Simulation summary

HfSiO4 in I41/amd, La on Hf's site next to interstitial H, charge +2, spin 1, about C1 symmetry, nucleus: O with 1 Si at 1.66 Å and 2 Hf at 2.20 to 2.31 Å, 7.76 Å from the atom with the most spin by HSE (remark: the defect's images may have set the spin's place) => oxygen-17 hyperfine interaction tensor eigenvalue closest to zero 2.06 MHz, oxygen-17 hyperfine interaction tensor eigenvalue with the middle absolute value 2.82 MHz, oxygen-17 hyperfine interaction tensor eigenvalue farthest from zero -94.4 MHz, core contribution to the ¹⁷O Fermi contact term 27.3 MHz
rutile GeO2 in P42/mnm, N on O's site next to N on O's site, charge +1, spin 1/2, about C1 symmetry, nucleus: Ge with 5 O at 1.84 to 1.93 Å and 1 N at 1.93 Å, 1.93 Å from the atom with the most spin by DD-PBE0 on HSE06 geometries (remark: this charge is never the stable one; the isotropic part lacks core polarization) => isotropic ⁷³Ge hyperfine constant 15.3 MHz, ⁷³Ge dipolar hyperfine constant T (A∥ = a<sub>iso</sub> + 2T) 0.39 MHz
clean (100) surface of TiN, reaction NH3 → NH2* + H* (dissociative adsorption), in-plane supercell area 1.16 nm² by transition-state theory on r2SCAN+rVV10 (remark: this method missed its lab check on barriers; its electronic state is in doubt) => base-10 logarithm of the rate constant (s⁻¹) at 400 °C, with the adsorbed state as the initial state 5.3
Zn+Sn co-substituted AlN in the zinc blende structure (cation site fractions: Zn 8.33%, Sn 8.33%), fully relaxed, single Al<sub>40</sub>Zn<sub>4</sub>Sn<sub>4</sub>N<sub>48</sub> SQS by HSE06 on r2SCAN+rVV10 geometries (remark: not checked against measurements) => VBM relative to wurtzite, aligned at the anions 0.34 eV, conduction band minimum relative to that of the wurtzite phase, anion-aligned 0.00 eV
reaction Zr(MeCp)(CH3)* → Zr(CH3)* + (MeCp)* on Si-terminated ZrSi2(021) (axes c < a < b) by optB88-vdW//rev-vdW-DF2 (remark: this method puts whole depositions too far uphill) => reaction energy at infinite separation of the adsorbed species 1.16 eV
strontium interstitial in amorphous AlN, ensemble mean over amorphous models, lowest-energy site in each by r2SCAN+rVV10 on r2SCAN geometries (remark: not checked against measurements; a learned potential made the glass; a charge between them is left out, as it didn't stay on the guest) => E(+2/0) - E<sub>VBM</sub> 1.86 eV
amorphous gallium-zinc oxide (1:1 Ga:Zn), Zn atom (bonded to 4 O; 3.99 Å from the defect) at an O vacancy (charge 0; the missing O was bonded to 2 Ga and 1 Zn; nearest metals Ga at 1.6 Å, Zn at 1.7 Å, Ga at 2.8 Å, Zn at 3.0 Å and Ga at 3.2 Å) by r²SCAN (remark: not checked against measurements; a learned potential made the glass; with the core hole its sign may differ) => Zn 1s binding energy shift in the initial-state approximation, relative to the Zn mean in the pristine film 0.31 eV, Zn 1s binding energy shift in the initial-state approximation, relative to the same atom without the defect -0.10 eV
unbroken Si–Si bond near the interface of SiO<sub>2</sub> with relaxed Si<sub>0.25</sub>Ge<sub>0.75</sub>(001), 0.7 Å into the Si0.25Ge0.75 from interface 2, at a site bonded to 2 Ge + 1 O + 1 Si, Fermi level at the VBM of Si0.25Ge0.75 by r²SCAN (remark: one site in one model; not checked against measurements) => formation energy from the neutral site as built, charge 0 0.00 eV
AlAs (space group F-43m) doped with 3.4×10²⁰ cm⁻³ Be occupying 1.56% of the Al sublattice, neutral dopants arranged periodically, fixed undoped r2SCAN cell, without spin-orbit interaction by r²SCAN (remark: not checked against measurements) => carrier group velocity at the Fermi surface divided by that of the pristine host band, corrected for the array's zone folding 0.98, spectral weight of the band crossing E<sub>F</sub> after unfolding 95 %, proportion of the band's wavefunction weight on Be sites at E = E<sub>F</sub> 0.8 %, Fermi-surface band character from the original atom on the dopant site, before substitution 0.3 %
TS for N penetration into the Al/Ru-terminated RuAl(110) surface, 5.3 nitrogen adatoms per square nanometer (4 per cell), all left on the surface but the most weakly bound, which is between its best surface site and its best buried site no deeper than 2.15 Å by rev-vdW-DF2 => largest N-induced displacement of a host atom (all N atoms in the cell combined) 0.38 Å, energy cost of the host-lattice distortion caused by all N atoms in the cell together 1.54 eV
Ge, Ga–H defect pair (Ga<sub>Ge</sub>–H<sub>i</sub>), at the measured lattice, charge 0, Cs but nearly C3v symmetry, atom: the defect's H, with 1 Ge and 1 Ga as neighbours by r²SCAN => maximum eigenvalue of the atom's 3×3 on-site Hessian block (all other atoms frozen) 16.8 eV/Å², middle eigenvalue of the on-site force-constant matrix with all other atoms held fixed 0.27 eV/Å², on-site force constant along the softest direction (all other atoms fixed) 0.26 eV/Å², harmonic zero-point energy difference (H minus D) 48 meV
germanium substituting for aluminum near the interface of amorphous Al<sub>2</sub>O<sub>3</sub> on amorphous InGa<sub>3</sub>Zn<sub>2</sub>O<sub>8</sub>, 0.1 Å deep in the a-InGa<sub>3</sub>Zn<sub>2</sub>O<sub>8</sub> layer measured from interface 1, bonded to 5 O by HISS (remark: one site in one model; shallow levels aren't counted) => thermodynamically stable charge state for all Fermi levels in the gap of amorphous InGa<sub>3</sub>Zn<sub>2</sub>O<sub>8</sub> 1 e